{"compound": "MoF3 adsorbed on Mo(111)", "method": "r²SCAN+rVV10//rev-vdW-DF2", "remark": "the same calculation in rev-vdW-DF2 missed its lab check", "E_ads (negative if bound) [eV]": -6.30, "E_form (ref. Mo(s), HF(g), H2(g)) [eV]": -5.16}
{"compound": "amorphous phase of InGaZnO4 (270 K/ps quench)", "system": "O atom (bonded to 2 In, 1 Ga and 1 Zn at 1.90 to 2.35 Å), defect-free, quenched sample 5", "method": "r²SCAN with semicore states", "remark": "such values missed their lab check; a learned potential made the glass", "¹⁷O quadrupole coupling constant (C_Q) [MHz]": 1.98}
{"compound": "aqueous reaction HF + Si(OH)3(OSi(OH)2(NHSiH3)) → SiH3(NH2) + Si(OH)3(OSiF(OH)2)", "system": "undissociated molecules at 1 mol/L in pure water, no explicit solvent", "method": "ωB97M-V/SMD//B3LYP-D4", "remark": "checked against only a few measurements; the continuum hydrates HF too weakly", "Gibbs free energy of reaction at 25 °C [kJ/mol]": -68.6, "E_el(products) − E_el(reactants) [kJ/mol]": -58.9}
{"compound": "bare rutile TiO2(110)", "system": "reaction HfCl4 → HfCl3* + Cl* (dissociative adsorption), 1.15 nm² cell", "method": "transition-state theory on r²SCAN+rVV10", "remark": "this method missed its lab check on barriers; sensitive to the slab's thickness", "base-10 logarithm of the rate constant (s⁻¹) at 100 °C, with the adsorbed state as the initial state": 8.8, "base-10 logarithm of the rate constant (s⁻¹) at 200 °C, with the adsorbed state as the initial state": 9.9, "base-10 logarithm of the rate constant (s⁻¹) at 300 °C, with the adsorbed state as the initial state": 10.5, "base-10 logarithm of the rate constant (s⁻¹) at 400 °C, with the adsorbed state as the initial state": 11.0}
{"compound": "amorphous SiCN:H with a hydrogen content of 39 at.% (simulation cell Si36N22C28H54)", "system": "one NO molecule, at one cell's bottleneck, in a ring of 12 Si, 5 C and 7 N atoms, centred 1.37 Å from the nearest atom of the undisturbed glass, closest contact O to H 2.02 Å", "method": "PBE0-D3(BJ) on r²SCAN+rVV10 geometries", "remark": "not checked against measurements; the glass is a bond-switching model; the search can miss sites where the gas takes an electron or reacts; the top is approximate, as no saddle converged", "permeation activation energy E_P (maximum along the most favorable pathway through the glass, measured from the free gas) [eV]": 1.10, "E_TS − E_min for diffusion (TS: highest point of the easiest path through the glass, min: lowest-energy site) [eV]": 1.41}
{"compound": "gaseous WF6(PMe3)⁻", "system": "doublet, in loosely held pieces, anion of: hexafluoro(trimethylphosphine)tungsten", "method": "ωB97X-D3(BJ)", "q_Hirshfeld(W) [e]": 0.70, "least positive fluorine partial atomic charge (Hirshfeld) [e]": -0.29, "most positive F net atomic charge by Hirshfeld partitioning [e]": -0.24, "Hirshfeld spin population on the W atom": 0.78, "lowest Hirshfeld spin population among the fluorine atoms": 0.02, "maximum Hirshfeld atomic spin population for F": 0.06}
{"compound": "gas-phase dissociation SnCl2(NEt2) → SnCl2 + NEt2", "method": "ωB97M-V//ωB97X-D3(BJ)", "remark": "not checked against measurements", "bond dissociation energy (BDE) at 0 K [eV]": 1.05}
{"compound": "amorphous In-Ga-Zn oxide (In:Ga:Zn = 3:1:1)", "system": "O atom (neighbours Zn at 1.86 Å (which has 3 O), Zn at 1.93 Å (4 O), Zn at 1.94 Å (4 O); 3.38 Å from the defect) at an O vacancy holding one H (charge -1; as H on metal; the missing O was bonded to 2 In and 1 Zn; nearest metals Ga at 1.1 Å, Zn at 1.8 Å, Zn at 2.0 Å, In at 3.3 Å and Zn at 3.4 Å)", "method": "LAK on r²SCAN geometries", "remark": "such values missed their lab check; a learned potential made the glass; it may ionize in a larger cell; metals trap two of the electrons, and in HSE06 such forms are almost never as stable as charge +1", "¹⁷O quadrupole coupling constant (C_Q) [MHz]": 3.67, "EFG asymmetry parameter η": 0.34}
{"compound": "single interstitial La atom in a-AlN", "system": "charge +3, Fermi level at mid-gap, mean over cells' lowest sites", "method": "r²SCAN+rVV10 on r²SCAN geometries", "remark": "not checked against measurements; a learned potential made the glass; the glass settled further in some cells", "solution energy with respect to elemental bulk La [eV]": 0.02, "solution energy relative to a free La atom [eV]": -4.19}
{"compound": "aqueous conversion of [Cu(C2H3N3)2(H2O)3]²⁺ (square pyramidal, doublet, ligand bound by 2 ring N, protonated at ring N ×2) to [Cu(C2H3N3)2(H2O)4]²⁺ (octahedral, doublet, ligand bound by 2 ring N, protonated at ring N ×2)", "system": "balanced by liquid water; ligand, in any protonation state: 1,2,4-triazole", "method": "LC-ωPBE-D3(BJ)/SMD//B3LYP-D4 with no outer waters", "remark": "not checked against measurements", "standard ΔG at 25 °C [kJ/mol]": 14.5}
{"compound": "Pd(111)/w-GaN(0001)/Pd(111) capacitor in short circuit", "system": "8 cation planes thick, fcc Pd strained to fit the film, abrupt single-domain model", "method": "r²SCAN+rVV10", "remark": "not checked against measurements", "electric field across the film thickness (negative when opposing the polarisation) [MV/cm]": -1.2}
{"compound": "Ir", "space_group": "Fm-3m", "system": "free-standing 1.36 nm thick (110) film, 10 atomic layers", "method": "DFT (r2SCAN)", "N(E_F) [states/(eV atom)]": 1.17}
{"compound": "extra Co atom in amorphous fluorosilicate glass (SiOF) with 7% F", "system": "charge 0, mean over cells' lowest sites", "method": "DFT (r2SCAN)", "remark": "this method missed its lab check; the glass is a bond-switching model", "separation of the cobalt atom from its closest neighbor [Å]": 1.81}
{"compound": "EtI adsorbed on β-Si3N4(0001) with 6.0 NH2 and 6.0 NH per nm²", "system": "coverage 0.67 per nm², intact", "method": "RPBE-D3//r²SCAN+rVV10", "remark": "not checked against measurements", "adsorption energy E_ads (negative = exothermic) [eV]": -0.47}
{"compound": "Al(N(CH3)2)Cl2 adsorbed at the Al/Rh-terminated (110) face of RhAl", "method": "detailed balance with unit sticking on r²SCAN+rVV10//rev-vdW-DF2", "remark": "the same calculation in rev-vdW-DF2 missed its lab check on binding energies", "log10 k_des(200 °C) in s⁻¹": -8.7, "log10 k_des(300 °C) in s⁻¹": -4.0, "log10 k_des(400 °C) in s⁻¹": -0.8}
{"compound": "gas-phase dissociative electron attachment e⁻ + GaPhCl2 → GaPhCl⁻ + Cl", "method": "PBE0-D3(BJ)//ωB97X-D3(BJ)", "remark": "not checked against measurements", "thermochemical onset at 0 K [eV]": 2.29}
{"compound": "inward hopping of N atoms at the IrAl(110) surface with Al/Ir termination", "system": "2.0 N atoms/nm², from its most stable site up to 2.15 Å deep to that 2.15 to 4.3 Å deep", "method": "RPBE + harmonic transition-state theory on rescaled rev-vdW-DF2 geometries and vibrations", "remark": "not checked against measurements", "lg(k/s⁻¹) at 200 °C": 1.5, "lg(k/s⁻¹) at 300 °C": 3.5, "lg(k/s⁻¹) at 400 °C": 4.9}
{"compound": "α-quartz SiO2", "space_group": "P3221", "system": "As on Si's site next to interstitial H, net spin 1 μB at charge +1 and 0 μB at charge 0, in a metastable form at charge +1", "method": "HISS", "remark": "it has rearranged away from the named sites; one charge is never the lowest (negative U); such values missed their lab check", "vertical transition energy for radiative electron capture, initial charge state +1 [eV]": 5.03, "optical ionization energy (vertical) for electron detrapping from charge 0 [eV]": 8.37, "vertical PL energy, valence band hole captured by the defect at q = 0 [eV]": 0.60, "optical ionization energy (vertical) for hole detrapping from charge +1 [eV]": 3.94}
{"compound": "Si0.5Ge0.5(100)-(2×1) with its dimer atoms each bearing one H", "system": "etch step (*Ge)SiH3 + H(g) → *Ge• + SiH4(g) (H• breaking the last Si-Ge back bond, from the Si side; once the site has reacted with 2 H2), at a site where one Si atom starts bonded to H at 1.48, H at 1.48, H at 1.49, Ge at 2.39 Å, 1.22 nm² cell", "method": "r²SCAN+rVV10", "remark": "this method missed its lab check on barriers; no saddle was found; one random arrangement of the alloy; semilocal DFT tends to lower or remove radicals' barriers", "activation energy from the initial state [eV]": 0.00}
{"compound": "InAs (F-43m) with Ge on 6.25% of the As sites (1.1×10²¹ cm⁻³)", "system": "periodic array of neutral dopants, at the undoped r2SCAN+rVV10 lattice, no spin-orbit coupling", "method": "TASK on r²SCAN geometries", "remark": "not checked against measurements", "doping-induced shift of the lowest sublevel of the split valence band edge [eV]": -0.709, "spectral weight carried by the lowest component of the split valence band maximum [%]": 7, "doping-induced shift of the second-lowest sublevel of the split valence band edge [eV]": 0.205, "spectral weight carried by the second-lowest component of the split valence band maximum [%]": 92}
{"compound": "isolated neutral C–As diatomic system", "system": "lowest electronic state found, relative to the separate atoms", "method": "scalar-relativistic r²SCAN", "remark": "not checked against measurements", "energy relative to the separated atoms at R = 0.125 Å [eV]": 9440.6, "energy relative to the separated atoms at R = 0.15 Å [eV]": 6803.4, "energy relative to the separated atoms at R = 0.2 Å [eV]": 3869.2, "energy relative to the separated atoms at R = 0.25 Å [eV]": 2430.9, "energy relative to the separated atoms at R = 0.3 Å [eV]": 1649.6, "energy relative to the separated atoms at R = 0.35 Å [eV]": 1160.0}
{"compound": "gas-phase dissociation AlPhCl2 → AlCl2 + Ph", "method": "ωB97M-V//ωB97X-D3(BJ)", "remark": "not checked against measurements", "bond dissociation energy (BDE) at 0 K [eV]": 4.12}
{"compound": "isolated neutral B–Se diatomic system", "system": "lowest electronic state found, head-on collision, by centre-of-mass energy", "method": "scalar-relativistic LDA", "remark": "not checked against measurements", "turning-point distance for a collision energy of 1000 eV [Å]": 0.3516, "turning-point distance for a collision energy of 3000 eV [Å]": 0.2109}
{"compound": "H at a (11-23)[1-100] STGB in hcp Ru", "system": "interstitial, 1.21 solute atoms per nm²", "method": "r²SCAN + Landauer transport", "remark": "this method missed its lab check on pure metals' clean boundaries; may not be converged", "RA_doped − RA_clean [fΩ m²]": -0.006, "area-specific resistance [fΩ m²]": 0.643, "mean electron reflectance [%]": 52.8, "Landauer conductance per unit area [×10¹⁵ S/m²]": 0.8217}